Simulation summary

| Formula | Space group | Method | Result |
|---|---|---|---|
| Nb$_3$Te$_4$ | P6$_3$/m | r²SCAN+rVV10 | plasma energy 1.61 eV; root-mean-square Fermi velocity 2.19 ×10⁵ m/s; ρ·λ 48.8 ×10⁻¹⁶ Ω m²; lowest plasma frequency ω$_p$ 0.50 eV; plasma frequency along the direction where it is highest 2.70 eV; resistivity × MFP along the best axis 17.9 ×10⁻¹⁶ Ω m² |
| ZrCuInGa | Pmmm | r2SCAN meta-GGA | reflection dip wavelength λ$_{dip}$ 660 nm; reflectivity at the dip wavelength 47 % |